Calculated properties

* interstitial O2 molecule in amorphous In-Ga-Zn oxide (In:Ga:Zn = 5:1:3), electron chemical potential at the CBM, O2 gas reservoir: HISS (remark: a learned potential made the glass; not checked against measurements, and a related check on crystals missed; without dispersion) s.d. of the q = 0 defect formation energy (DFE) among sites next to voids 0.59 eV, s.d. of the q = -1 defect formation energy (DFE) among sites next to voids 0.31 eV, s.d. of the q = -2 defect formation energy (DFE) among sites next to voids 0.23 eV
* interstitial O2 molecule in amorphous In-Ga-Zn oxide (In:Ga:Zn = 1:3:2), electron chemical potential at the CBM, O2 gas reservoir: DD-PBE0 (remark: a learned potential made the glass; not checked against measurements, and a related check on crystals missed; without dispersion) s.d. of the q = 0 defect formation energy (DFE) among sites next to voids 0.30 eV, s.d. of the q = -1 defect formation energy (DFE) among sites next to voids 0.24 eV, s.d. of the q = -2 defect formation energy (DFE) among sites next to voids 0.37 eV
* single water molecule incorporated molecularly or as two hydroxyl groups in amorphous indium gallium zinc oxide (In:Ga:Zn = 4:1:1), Fermi level at the conduction band minimum, against water vapour: HSE06 (remark: a learned potential made the glass; not checked against measurements, and a related check on crystals missed; without dispersion) standard deviation over sites beside voids of the formation energy (charge 0, as two hydroxyls) 0.44 eV, standard deviation over sites beside voids of the formation energy (charge 0, as a whole molecule) 0.28 eV
* an interstitial N2 molecule in amorphous InGaZnO4, Fermi level at the conduction band minimum, against N2 gas: HSE06 (relaxed in HSE06) (remark: a learned potential made the glass; not checked against measurements; without dispersion) s.d. of the q = 0 defect formation energy (DFE) among sites next to voids 0.53 eV
* interstitial H2 molecule in a-GaZnO with Ga:Zn = 2:1, electron chemical potential at the CBM, H2 gas reservoir: DD-PBE0 (remark: a learned potential made the glass; not checked against measurements) standard deviation in the energy of formation of non-dissociated H2 across sites adjoining voids (net charge 0) 0.09 eV
* interstitial O2 molecule in a-InZnO with In:Zn = 1:2, electron chemical potential at the CBM, O2 gas reservoir: DD-PBE0 (remark: a learned potential made the glass; not checked against measurements, and a related check on crystals missed; without dispersion) s.d. of the q = 0 defect formation energy (DFE) among sites next to voids 0.31 eV, s.d. of the q = -1 defect formation energy (DFE) among sites next to voids 0.30 eV, s.d. of the q = -2 defect formation energy (DFE) among sites next to voids 0.28 eV
* one added water molecule (whole or as two hydroxyls) in amorphous In-Zn oxide (In:Zn = 1:3), Fermi level at the conduction band minimum, against water vapour: HSE06 (remark: a learned potential made the glass; not checked against measurements, and a related check on crystals missed; without dispersion; the sites that gave a value needn't be typical) standard deviation over sites beside voids of the formation energy (charge 0, as a whole molecule) 0.34 eV
* interstitial O2 molecule in amorphous In-Ga-Zn oxide (In:Ga:Zn = 5:1:6), electron chemical potential at the CBM, O2 gas reservoir: HSE06 (relaxed in HSE06) (remark: a learned potential made the glass; not checked against measurements, and a related check on crystals missed; without dispersion) s.d. of the q = 0 defect formation energy (DFE) among sites next to voids 0.25 eV, s.d. of the q = -1 defect formation energy (DFE) among sites next to voids 0.23 eV
* interstitial N2 molecule in amorphous In-Ga-Zn oxide (In:Ga:Zn = 2:1:2), electron chemical potential at the CBM, N2 gas reservoir: HSE06 (relaxed in HSE06) (remark: a learned potential made the glass; not checked against measurements; without dispersion) s.d. of the q = 0 defect formation energy (DFE) among sites next to voids 0.50 eV
* an interstitial N2 molecule in amorphous In-Zn oxide (In:Zn = 2:1), Fermi level at the conduction band minimum, against N2 gas: HSE06 (remark: a learned potential made the glass; not checked against measurements; without dispersion) s.d. of the q = 0 defect formation energy (DFE) among sites next to voids 0.39 eV
* interstitial N2 molecule in amorphous In-Ga-Zn oxide (In:Ga:Zn = 2:1:3), electron chemical potential at the CBM, N2 gas reservoir: HISS (remark: a learned potential made the glass; not checked against measurements; without dispersion) s.d. of the q = 0 defect formation energy (DFE) among sites next to voids 0.56 eV
* interstitial O2 molecule in amorphous In-Ga-Zn oxide (In:Ga:Zn = 2:3:1), electron chemical potential at the CBM, O2 gas reservoir: HSE06 (remark: a learned potential made the glass; not checked against measurements, and a related check on crystals missed; without dispersion) s.d. of the q = 0 defect formation energy (DFE) among sites next to voids 0.41 eV, s.d. of the q = -1 defect formation energy (DFE) among sites next to voids 0.36 eV, s.d. of the q = -2 defect formation energy (DFE) among sites next to voids 0.28 eV